Cd6Se3Te2S (P31m, trigonal) by PET-MAD-S 1.6 (machine-learned potential) → shear modulus (Hill average) 13.86 GPa, Young's modulus (Hill average) 37.73 GPa, highest zone-centre vibration of the computed cell 260.4 cm⁻¹, energy of mixing from Cd2SeTe and Cd2SeS in the P3m1 structure -2.417 meV/atom, Poisson's ratio (Hill average) 0.361, longitudinal speed of sound in a polycrystal 3.409 km/s
Ba2ZrSnO6 (Fm-3m, cubic), at 2 GPa by MS-B86bl → volume 14.6 Å³ per atom
Ca3CoC4 (C2/m) by mBEEF → density of states within about 0.2 eV of the Fermi level 0.306 states/eV per atom
Y3H3I2ClBr3 (Cm, monoclinic) by PET-OMat-S+D3(BJ) (machine-learned potential) → volume 23.0 Å³ per atom